[r2SCAN] Na2MgHg3Tl3 (No. 193), spin polarization neglected: heat of formation = -0.13 eV per atom
[PBE] defect chalcopyrite HgAl2S4: heat of formation = -0.83 eV per atom